Relaxed structures from a DFT study of CH2CH2I adsorbed on Ir(111) precovered with 7.8 Cl per nm²

They can include metastable forms and reference structures, such as a clean host or a free molecule. Learned potentials proposed many of the starting structures, and made any amorphous part.

A slab (C2Cl8H4IIr96), relaxed in rev-vdW-DF2 with the first 64 atoms held:
111
Lattice="10.9144 0 0 -5.4572 9.4522 0 0 0 30" pbc="T T F"
Ir 1.364 0.788 6
Ir 4.093 0.788 6
Ir 6.822 0.788 6
Ir 9.55 0.788 6
Ir 0 3.151 6
Ir 2.729 3.151 6
Ir 5.457 3.151 6
Ir 8.186 3.151 6
Ir -1.364 5.514 6
Ir 1.364 5.514 6
Ir 4.093 5.514 6
Ir 6.822 5.514 6
Ir -2.729 7.877 6
Ir 0 7.877 6
Ir 2.729 7.877 6
Ir 5.457 7.877 6
Ir 0 0 8.228
Ir 2.729 0 8.228
Ir 5.457 0 8.228
Ir 8.186 0 8.228
Ir -1.364 2.363 8.228
Ir 1.364 2.363 8.228
Ir 4.093 2.363 8.228
Ir 6.822 2.363 8.228
Ir -2.729 4.726 8.228
Ir 0 4.726 8.228
Ir 2.729 4.726 8.228
Ir 5.457 4.726 8.228
Ir -4.093 7.089 8.228
Ir -1.364 7.089 8.228
Ir 1.364 7.089 8.228
Ir 4.093 7.089 8.228
Ir 0 1.575 10.456
Ir 2.729 1.575 10.456
Ir 5.457 1.575 10.456
Ir 8.186 1.575 10.456
Ir -1.364 3.938 10.456
Ir 1.364 3.938 10.456
Ir 4.093 3.938 10.456
Ir 6.822 3.938 10.456
Ir -2.729 6.301 10.456
Ir 0 6.301 10.456
Ir 2.729 6.301 10.456
Ir 5.457 6.301 10.456
Ir -4.093 8.665 10.456
Ir -1.364 8.665 10.456
Ir 1.364 8.665 10.456
Ir 4.093 8.665 10.456
Ir 1.364 0.788 12.684
Ir 4.093 0.788 12.684
Ir 6.822 0.788 12.684
Ir 9.55 0.788 12.684
Ir 0 3.151 12.684
Ir 2.729 3.151 12.684
Ir 5.457 3.151 12.684
Ir 8.186 3.151 12.684
Ir -1.364 5.514 12.684
Ir 1.364 5.514 12.684
Ir 4.093 5.514 12.684
Ir 6.822 5.514 12.684
Ir -2.729 7.877 12.684
Ir 0 7.877 12.684
Ir 2.729 7.877 12.684
Ir 5.457 7.877 12.684
Ir 5.476 -0.001 14.881
Ir 1.366 2.358 14.946
Ir 4.096 2.368 14.893
Ir -2.718 4.706 14.883
Ir -0.008 4.699 14.891
Ir 2.732 4.719 14.892
Ir 5.456 4.718 14.896
Ir -4.096 7.096 14.886
Ir -1.361 7.079 14.94
Ir 1.375 7.097 14.884
Ir 4.099 7.086 14.938
Ir -2.744 9.45 14.885
Ir 8.196 0 14.987
Ir 6.835 2.358 14.95
Ir 9.548 2.35 14.968
Ir 5.451 9.447 14.973
Ir -0.019 6.3 17.047
Ir 2.76 6.3 17.041
Ir 5.444 6.299 17.041
Ir -1.36 8.634 17.044
Ir 2.72 1.585 17.052
Ir 5.475 1.587 17.052
Ir 1.375 3.908 17.066
Ir 4.105 3.931 17.144
Ir 6.829 3.916 17.055
Ir -2.694 6.296 17.051
Ir -4.06 8.644 17.142
Ir 1.343 8.642 17.137
Ir 0.02 1.586 17.176
Ir 8.177 1.587 17.178
Ir -1.332 3.959 17.213
Ir 4.098 8.636 17.166
Cl 4.103 0.849 18.922
Cl 1.457 5.51 18.917
Cl 6.755 5.495 18.935
C -1.401 4.269 19.341
Cl 4.071 8.11 19.41
Cl 0.978 8.425 19.433
Cl 7.774 1.72 19.459
Cl 4.099 3.926 19.484
H -1.321 5.358 19.492
Cl -3.733 8.459 19.469
H 8.489 3.956 19.555
I 0.349 1.691 19.826
C -0.511 3.619 20.369
H 0.368 4.204 20.654
H -1.08 3.352 21.27

A slab (C2Cl8H4IIr96), relaxed in rev-vdW-DF2 with the first 64 atoms held:
111
Lattice="10.9144 0 0 -5.4572 9.4522 0 0 0 30" pbc="T T F"
Ir 1.364 0.788 6
Ir 4.093 0.788 6
Ir 6.822 0.788 6
Ir 9.55 0.788 6
Ir 0 3.151 6
Ir 2.729 3.151 6
Ir 5.457 3.151 6
Ir 8.186 3.151 6
Ir -1.364 5.514 6
Ir 1.364 5.514 6
Ir 4.093 5.514 6
Ir 6.822 5.514 6
Ir -2.729 7.877 6
Ir 0 7.877 6
Ir 2.729 7.877 6
Ir 5.457 7.877 6
Ir 0 0 8.228
Ir 2.729 0 8.228
Ir 5.457 0 8.228
Ir 8.186 0 8.228
Ir -1.364 2.363 8.228
Ir 1.364 2.363 8.228
Ir 4.093 2.363 8.228
Ir 6.822 2.363 8.228
Ir -2.729 4.726 8.228
Ir 0 4.726 8.228
Ir 2.729 4.726 8.228
Ir 5.457 4.726 8.228
Ir -4.093 7.089 8.228
Ir -1.364 7.089 8.228
Ir 1.364 7.089 8.228
Ir 4.093 7.089 8.228
Ir 0 1.575 10.456
Ir 2.729 1.575 10.456
Ir 5.457 1.575 10.456
Ir 8.186 1.575 10.456
Ir -1.364 3.938 10.456
Ir 1.364 3.938 10.456
Ir 4.093 3.938 10.456
Ir 6.822 3.938 10.456
Ir -2.729 6.301 10.456
Ir 0 6.301 10.456
Ir 2.729 6.301 10.456
Ir 5.457 6.301 10.456
Ir -4.093 8.665 10.456
Ir -1.364 8.665 10.456
Ir 1.364 8.665 10.456
Ir 4.093 8.665 10.456
Ir 1.364 0.788 12.684
Ir 4.093 0.788 12.684
Ir 6.822 0.788 12.684
Ir 9.55 0.788 12.684
Ir 0 3.151 12.684
Ir 2.729 3.151 12.684
Ir 5.457 3.151 12.684
Ir 8.186 3.151 12.684
Ir -1.364 5.514 12.684
Ir 1.364 5.514 12.684
Ir 4.093 5.514 12.684
Ir 6.822 5.514 12.684
Ir -2.729 7.877 12.684
Ir 0 7.877 12.684
Ir 2.729 7.877 12.684
Ir 5.457 7.877 12.684
Ir 2.738 0.013 14.899
Ir 8.189 -0.001 14.889
Ir -1.353 2.356 14.906
Ir 1.359 2.361 14.895
Ir 4.105 2.35 14.883
Ir 6.826 2.35 14.899
Ir -2.717 4.733 14.874
Ir 2.728 4.738 14.892
Ir 5.458 4.707 14.931
Ir -4.09 7.096 14.891
Ir -1.358 7.072 14.949
Ir 4.103 7.078 14.943
Ir -5.45 9.442 14.945
Ir 0.004 9.421 14.947
Ir 0.005 4.712 14.95
Ir 1.367 7.067 14.955
Ir 8.2 1.538 17.041
Ir 2.741 1.573 17.023
Ir 6.808 3.914 17.04
Ir 5.472 1.551 17.145
Ir 4.132 3.933 17.058
Ir -1.344 3.954 17.078
Ir 1.345 3.956 17.076
Ir -2.735 6.291 17.081
Ir 5.479 6.306 17.092
Ir 1.37 8.646 17.091
Ir -4.069 8.686 17.083
Ir -1.361 8.658 17.098
Ir 4.106 8.655 17.084
Ir 0.014 1.566 17.152
Ir -0.011 6.285 17.23
Ir 2.758 6.276 17.156
Cl 2.767 3.15 18.939
Cl 8.196 3.279 18.991
Cl 2.719 9.209 19.046
Cl 6.73 6.14 19.147
Cl -2.664 8.949 19.121
C -0.215 6.439 19.375
Cl 0.034 1.508 19.477
Cl 5.476 1.538 19.47
Cl 3.138 6.218 19.457
H -1.247 6.769 19.547
H 0.469 7.248 19.671
H -0.561 4.327 19.881
H 1.124 4.896 20.143
C 0.071 5.18 20.128
I -0.396 5.567 22.24

A slab (C2Cl8H4IIr96), relaxed in rev-vdW-DF2 with the first 64 atoms held:
111
Lattice="10.9144 0 0 -5.4572 9.4522 0 0 0 30" pbc="T T F"
Ir 1.364 0.788 6
Ir 4.093 0.788 6
Ir 6.822 0.788 6
Ir 9.55 0.788 6
Ir 0 3.151 6
Ir 2.729 3.151 6
Ir 5.457 3.151 6
Ir 8.186 3.151 6
Ir -1.364 5.514 6
Ir 1.364 5.514 6
Ir 4.093 5.514 6
Ir 6.822 5.514 6
Ir -2.729 7.877 6
Ir 0 7.877 6
Ir 2.729 7.877 6
Ir 5.457 7.877 6
Ir 0 0 8.228
Ir 2.729 0 8.228
Ir 5.457 0 8.228
Ir 8.186 0 8.228
Ir -1.364 2.363 8.228
Ir 1.364 2.363 8.228
Ir 4.093 2.363 8.228
Ir 6.822 2.363 8.228
Ir -2.729 4.726 8.228
Ir 0 4.726 8.228
Ir 2.729 4.726 8.228
Ir 5.457 4.726 8.228
Ir -4.093 7.089 8.228
Ir -1.364 7.089 8.228
Ir 1.364 7.089 8.228
Ir 4.093 7.089 8.228
Ir 0 1.575 10.456
Ir 2.729 1.575 10.456
Ir 5.457 1.575 10.456
Ir 8.186 1.575 10.456
Ir -1.364 3.938 10.456
Ir 1.364 3.938 10.456
Ir 4.093 3.938 10.456
Ir 6.822 3.938 10.456
Ir -2.729 6.301 10.456
Ir 0 6.301 10.456
Ir 2.729 6.301 10.456
Ir 5.457 6.301 10.456
Ir -4.093 8.665 10.456
Ir -1.364 8.665 10.456
Ir 1.364 8.665 10.456
Ir 4.093 8.665 10.456
Ir 1.364 0.788 12.684
Ir 4.093 0.788 12.684
Ir 6.822 0.788 12.684
Ir 9.55 0.788 12.684
Ir 0 3.151 12.684
Ir 2.729 3.151 12.684
Ir 5.457 3.151 12.684
Ir 8.186 3.151 12.684
Ir -1.364 5.514 12.684
Ir 1.364 5.514 12.684
Ir 4.093 5.514 12.684
Ir 6.822 5.514 12.684
Ir -2.729 7.877 12.684
Ir 0 7.877 12.684
Ir 2.729 7.877 12.684
Ir 5.457 7.877 12.684
Ir 2.729 0.004 14.862
Ir 8.196 0.02 14.885
Ir 1.369 2.359 14.937
Ir 4.106 2.377 14.88
Ir 2.727 4.742 14.894
Ir -1.362 7.06 14.895
Ir 1.357 7.076 14.878
Ir 4.104 7.09 14.877
Ir 6.821 7.067 14.899
Ir 0.011 9.434 14.912
Ir 5.463 9.439 14.936
Ir 6.832 2.369 14.955
Ir 9.548 2.36 14.983
Ir -0.01 4.706 14.973
Ir 5.469 4.729 14.957
Ir 8.189 4.704 14.975
Ir 2.731 6.302 17.011
Ir -1.333 8.634 17.02
Ir 1.343 8.665 17.034
Ir 4.121 8.683 17.047
Ir 2.759 1.562 17.061
Ir 5.449 1.563 17.067
Ir 1.39 3.948 17.102
Ir 4.077 3.964 17.062
Ir -2.721 6.268 17.074
Ir 5.461 6.322 17.136
Ir -4.089 8.67 17.055
Ir 0.036 1.558 17.156
Ir 8.168 1.558 17.169
Ir -1.331 3.918 17.232
Ir 6.796 3.935 17.178
Ir 0.004 6.292 17.16
Cl 2.741 7.864 18.878
Cl -2.761 7.831 18.971
Cl 4.185 1.294 19.115
Cl 2.774 4.19 19.135
C -1.396 3.904 19.357
Cl 6.408 3.871 19.442
Cl 7.836 1.231 19.465
Cl 0.107 6.605 19.49
Cl 5.364 6.6 19.454
H 8.623 3.328 19.584
H -1.595 4.951 19.633
I 0.338 1.379 19.788
H 0.64 4.01 20.196
C -0.294 3.446 20.251
H -0.631 3.355 21.296

A slab (C2Cl8H4IIr96), relaxed in rev-vdW-DF2 with the first 64 atoms held:
111
Lattice="10.9144 0 0 -5.4572 9.4522 0 0 0 30" pbc="T T F"
Ir 1.364 0.788 6
Ir 4.093 0.788 6
Ir 6.822 0.788 6
Ir 9.55 0.788 6
Ir 0 3.151 6
Ir 2.729 3.151 6
Ir 5.457 3.151 6
Ir 8.186 3.151 6
Ir -1.364 5.514 6
Ir 1.364 5.514 6
Ir 4.093 5.514 6
Ir 6.822 5.514 6
Ir -2.729 7.877 6
Ir 0 7.877 6
Ir 2.729 7.877 6
Ir 5.457 7.877 6
Ir 0 0 8.228
Ir 2.729 0 8.228
Ir 5.457 0 8.228
Ir 8.186 0 8.228
Ir -1.364 2.363 8.228
Ir 1.364 2.363 8.228
Ir 4.093 2.363 8.228
Ir 6.822 2.363 8.228
Ir -2.729 4.726 8.228
Ir 0 4.726 8.228
Ir 2.729 4.726 8.228
Ir 5.457 4.726 8.228
Ir -4.093 7.089 8.228
Ir -1.364 7.089 8.228
Ir 1.364 7.089 8.228
Ir 4.093 7.089 8.228
Ir 0 1.575 10.456
Ir 2.729 1.575 10.456
Ir 5.457 1.575 10.456
Ir 8.186 1.575 10.456
Ir -1.364 3.938 10.456
Ir 1.364 3.938 10.456
Ir 4.093 3.938 10.456
Ir 6.822 3.938 10.456
Ir -2.729 6.301 10.456
Ir 0 6.301 10.456
Ir 2.729 6.301 10.456
Ir 5.457 6.301 10.456
Ir -4.093 8.665 10.456
Ir -1.364 8.665 10.456
Ir 1.364 8.665 10.456
Ir 4.093 8.665 10.456
Ir 1.364 0.788 12.684
Ir 4.093 0.788 12.684
Ir 6.822 0.788 12.684
Ir 9.55 0.788 12.684
Ir 0 3.151 12.684
Ir 2.729 3.151 12.684
Ir 5.457 3.151 12.684
Ir 8.186 3.151 12.684
Ir -1.364 5.514 12.684
Ir 1.364 5.514 12.684
Ir 4.093 5.514 12.684
Ir 6.822 5.514 12.684
Ir -2.729 7.877 12.684
Ir 0 7.877 12.684
Ir 2.729 7.877 12.684
Ir 5.457 7.877 12.684
Ir 6.842 2.345 14.896
Ir -1.361 2.367 14.879
Ir 1.36 2.366 14.926
Ir 4.099 2.358 14.943
Ir -0.013 4.732 14.898
Ir 2.739 4.721 14.857
Ir 5.481 4.725 14.882
Ir 1.352 7.104 14.892
Ir 4.088 7.101 14.92
Ir -5.44 9.44 14.883
Ir 2.715 9.445 14.878
Ir 2.727 0.002 14.976
Ir 5.447 0.003 14.959
Ir -2.72 4.734 14.958
Ir -4.075 7.091 14.968
Ir -1.367 7.1 14.981
Ir 0.029 1.582 17.03
Ir 8.188 1.558 17.014
Ir 1.376 3.92 17.027
Ir 2.728 6.33 17.018
Ir 4.082 8.635 17.043
Ir 2.721 1.618 17.135
Ir 5.488 1.578 17.105
Ir -1.343 3.919 17.146
Ir 6.846 3.899 17.076
Ir 4.116 3.956 17.055
Ir -0.01 6.315 17.077
Ir 5.454 6.289 17.083
Ir -2.731 6.281 17.188
Ir 1.376 8.638 17.238
Ir -4.105 8.655 17.16
Ir -1.341 8.683 17.198
Cl 9.585 0.799 18.899
Cl 1.373 5.417 18.942
Cl 4.63 5.347 19.136
Cl 6.314 2.629 19.157
Cl 2.434 2.177 19.404
C 1.642 8.601 19.362
Cl -1.183 3.719 19.457
Cl -2.876 6.093 19.466
Cl -4.424 8.61 19.459
H 7.299 0.196 19.626
H 2.56 8.021 19.557
I -1.277 9.082 19.865
H 0.333 7.033 20.248
C 0.576 8.096 20.294
H 0.787 8.376 21.339

A slab (C2Cl8H4IIr96), relaxed in rev-vdW-DF2 with the first 64 atoms held:
111
Lattice="10.9144 0 0 -5.4572 9.4522 0 0 0 30" pbc="T T F"
Ir 1.364 0.788 6
Ir 4.093 0.788 6
Ir 6.822 0.788 6
Ir 9.55 0.788 6
Ir 0 3.151 6
Ir 2.729 3.151 6
Ir 5.457 3.151 6
Ir 8.186 3.151 6
Ir -1.364 5.514 6
Ir 1.364 5.514 6
Ir 4.093 5.514 6
Ir 6.822 5.514 6
Ir -2.729 7.877 6
Ir 0 7.877 6
Ir 2.729 7.877 6
Ir 5.457 7.877 6
Ir 0 0 8.228
Ir 2.729 0 8.228
Ir 5.457 0 8.228
Ir 8.186 0 8.228
Ir -1.364 2.363 8.228
Ir 1.364 2.363 8.228
Ir 4.093 2.363 8.228
Ir 6.822 2.363 8.228
Ir -2.729 4.726 8.228
Ir 0 4.726 8.228
Ir 2.729 4.726 8.228
Ir 5.457 4.726 8.228
Ir -4.093 7.089 8.228
Ir -1.364 7.089 8.228
Ir 1.364 7.089 8.228
Ir 4.093 7.089 8.228
Ir 0 1.575 10.456
Ir 2.729 1.575 10.456
Ir 5.457 1.575 10.456
Ir 8.186 1.575 10.456
Ir -1.364 3.938 10.456
Ir 1.364 3.938 10.456
Ir 4.093 3.938 10.456
Ir 6.822 3.938 10.456
Ir -2.729 6.301 10.456
Ir 0 6.301 10.456
Ir 2.729 6.301 10.456
Ir 5.457 6.301 10.456
Ir -4.093 8.665 10.456
Ir -1.364 8.665 10.456
Ir 1.364 8.665 10.456
Ir 4.093 8.665 10.456
Ir 1.364 0.788 12.684
Ir 4.093 0.788 12.684
Ir 6.822 0.788 12.684
Ir 9.55 0.788 12.684
Ir 0 3.151 12.684
Ir 2.729 3.151 12.684
Ir 5.457 3.151 12.684
Ir 8.186 3.151 12.684
Ir -1.364 5.514 12.684
Ir 1.364 5.514 12.684
Ir 4.093 5.514 12.684
Ir 6.822 5.514 12.684
Ir -2.729 7.877 12.684
Ir 0 7.877 12.684
Ir 2.729 7.877 12.684
Ir 5.457 7.877 12.684
Ir 2.723 0.005 14.947
Ir 5.447 0.019 14.943
Ir -1.353 2.368 14.875
Ir 4.073 2.358 14.911
Ir 6.819 2.352 14.908
Ir 0.011 4.722 14.934
Ir 5.455 4.724 14.948
Ir 8.179 4.725 14.884
Ir -4.09 7.085 14.879
Ir -1.344 7.096 14.858
Ir 4.084 7.084 14.932
Ir -5.447 9.448 14.874
Ir 2.717 9.442 14.888
Ir 1.363 2.363 14.956
Ir 2.73 4.712 14.977
Ir 1.379 7.082 14.956
Ir 8.169 1.565 17.023
Ir -2.696 6.312 17.013
Ir 4.073 8.652 17.037
Ir 0.011 1.569 17.058
Ir 5.434 1.575 17.104
Ir -1.37 3.944 17.067
Ir 4.09 3.915 17.11
Ir 6.866 3.968 17.072
Ir 0.004 6.306 17.063
Ir 5.493 6.298 17.095
Ir -4.082 8.635 17.081
Ir -1.369 8.661 17.074
Ir 1.356 8.686 17.148
Ir 2.699 1.526 17.215
Ir 1.34 3.929 17.16
Ir 2.76 6.292 17.166
Cl 9.601 0.783 18.972
Cl -1.242 6.95 19.034
Cl 5.075 2.984 19.13
Cl 8.251 3.899 19.141
Cl 6.178 7.477 19.145
C 2.423 1.407 19.358
Cl 0.826 4.039 19.418
Cl 3.049 6.273 19.443
H 1.352 1.266 19.545
Cl 1.243 8.967 19.451
H 2.686 2.431 19.639
H 4.305 0.435 19.959
C 3.224 0.407 20.119
H -2.615 8.839 20.058
I 3 0.895 22.253

A slab (Cl8Ir96), relaxed in rev-vdW-DF2 with the first 64 atoms held:
104
Lattice="10.9144 0 0 -5.4572 9.4522 0 0 0 30" pbc="T T F"
Ir 1.364 0.788 6
Ir 4.093 0.788 6
Ir 6.822 0.788 6
Ir 9.55 0.788 6
Ir 0 3.151 6
Ir 2.729 3.151 6
Ir 5.457 3.151 6
Ir 8.186 3.151 6
Ir -1.364 5.514 6
Ir 1.364 5.514 6
Ir 4.093 5.514 6
Ir 6.822 5.514 6
Ir -2.729 7.877 6
Ir 0 7.877 6
Ir 2.729 7.877 6
Ir 5.457 7.877 6
Ir 0 0 8.228
Ir 2.729 0 8.228
Ir 5.457 0 8.228
Ir 8.186 0 8.228
Ir -1.364 2.363 8.228
Ir 1.364 2.363 8.228
Ir 4.093 2.363 8.228
Ir 6.822 2.363 8.228
Ir -2.729 4.726 8.228
Ir 0 4.726 8.228
Ir 2.729 4.726 8.228
Ir 5.457 4.726 8.228
Ir -4.093 7.089 8.228
Ir -1.364 7.089 8.228
Ir 1.364 7.089 8.228
Ir 4.093 7.089 8.228
Ir 0 1.575 10.456
Ir 2.729 1.575 10.456
Ir 5.457 1.575 10.456
Ir 8.186 1.575 10.456
Ir -1.364 3.938 10.456
Ir 1.364 3.938 10.456
Ir 4.093 3.938 10.456
Ir 6.822 3.938 10.456
Ir -2.729 6.301 10.456
Ir 0 6.301 10.456
Ir 2.729 6.301 10.456
Ir 5.457 6.301 10.456
Ir -4.093 8.665 10.456
Ir -1.364 8.665 10.456
Ir 1.364 8.665 10.456
Ir 4.093 8.665 10.456
Ir 1.364 0.788 12.684
Ir 4.093 0.788 12.684
Ir 6.822 0.788 12.684
Ir 9.55 0.788 12.684
Ir 0 3.151 12.684
Ir 2.729 3.151 12.684
Ir 5.457 3.151 12.684
Ir 8.186 3.151 12.684
Ir -1.364 5.514 12.684
Ir 1.364 5.514 12.684
Ir 4.093 5.514 12.684
Ir 6.822 5.514 12.684
Ir -2.729 7.877 12.684
Ir 0 7.877 12.684
Ir 2.729 7.877 12.684
Ir 5.457 7.877 12.684
Ir 2.732 0.01 14.905
Ir 8.193 0.001 14.859
Ir 1.355 2.353 14.892
Ir 4.112 2.357 14.896
Ir 6.826 2.357 14.926
Ir 9.553 2.353 14.923
Ir -2.727 4.739 14.91
Ir -0.001 4.698 14.943
Ir 2.738 4.723 14.881
Ir -1.344 7.076 14.906
Ir 1.366 7.09 14.888
Ir 4.09 7.068 14.946
Ir 6.81 7.074 14.901
Ir -5.444 9.432 14.943
Ir -0.011 9.443 14.938
Ir 5.461 4.71 14.965
Ir 8.197 1.533 17.044
Ir 1.343 3.906 17.047
Ir 2.739 1.542 17.06
Ir 5.47 1.56 17.146
Ir -1.361 3.945 17.114
Ir 4.123 3.936 17.078
Ir 6.842 3.945 17.109
Ir -2.712 6.291 17.057
Ir 0.018 6.298 17.1
Ir 2.714 6.301 17.092
Ir 4.101 8.647 17.079
Ir -4.102 8.665 17.073
Ir -1.338 8.665 17.08
Ir 1.371 8.669 17.055
Ir 0.01 1.557 17.156
Ir 5.45 6.287 17.159
Cl 2.757 3.154 18.955
Cl -2.678 7.894 19.004
Cl 2.775 9.342 19.02
Cl 8.209 3.837 19.14
Cl 1.3 6.225 19.157
Cl 0.072 1.486 19.476
Cl 5.444 1.48 19.468
Cl 5.301 6.234 19.471
